O vacancy near the interface of the (001) face of monoclinic ZrO2 on amorphous SiO2, 4.9 Å from interface 1 in a-SiO2, coordinated by 2 Si by HISS (remark: one site in one model; a metastable level in HSE06; the same calculation in HSE06 missed its lab check) => transition level above valence band of monoclinic ZrO2 (+2/+1) 2.63 eV, transition level above valence band of monoclinic ZrO2 (+1/0) 1.85 eV